Calculated properties

* BaMo3O10 in P2_1/c: HSE06 calculated E_g^dir 3.81 eV, calculated band gap including spin-orbit coupling 3.76 eV
* ZnSeO4 in F-43m: r2SCAN modulus of elasticity in shear 7 GPa, Young's modulus (Y) 21 GPa
* K2WSe4 in Pnma: HSE06 calculated bandgap energy 1.82 eV
* Sc2CoIn in P4/mmm: r2SCAN (remark: the magnetic order is undecided) largest atomic magnetic moment 1.58 μB, net magnetization 0.15 T, Fermi-level spin polarization magnitude 9 %, energy gain of the FM state over the most stable alternative spin configuration 3 meV per magnetic atom